LDA against the same mixture relaxed again gives TiSn2O4 (titanium tin oxide) [P42/mbc] (compare: mixture) an E(compound) − E(competing-phase mixture) in DFT-LDA of -5 meV/atom.

DFT (r2SCAN) gives Fe3Pd8 [I4/mmm] a shear modulus G of 64 GPa and an E of 171 GPa.

r2SCAN+DMFT at 600 K predicts that CuNbO3F [P-1] (double counting: following, kelvin: 600) has a magnetic-ion contribution to the states at the poorer edge of the DMFT gap (0 if there is no gap or a wide band sets it) of 41 %.

DD-RSH-CAM with spin-orbit coupling gives CsCOF3 [P21/c] a theoretical minimum direct energy gap less the fundamental gap with the dielectric-dependent range-separated hybrid DD-RSH-CAM of 0.06 eV.

r2SCAN0 predicts that Hf7RuO16 [Fm-3m] has a magnetic moment of 0.0 μB per atom.

DFT (r2SCAN) predicts that F in an interstitial position (F_i) in intermetallic SmPt4Al6 [P-6m2] (remark: 4f moments left out) has a F–host binding energy for a single guest atom of 1.99 eV, an effective volume of one added fluorine atom of 9.3 Å³ and a change in total magnetic moment of the cell on adding one F atom of 0.00 Bohr magnetons.

DFT (r2SCAN) predicts that Al4C2SeS [I-4] has a theoretical min. direct gap of 1.87 eV.

DFT (r2SCAN) predicts that a GaAlAsP(102) slab [I212121] has a surface energy γ of 0.9 J m-2.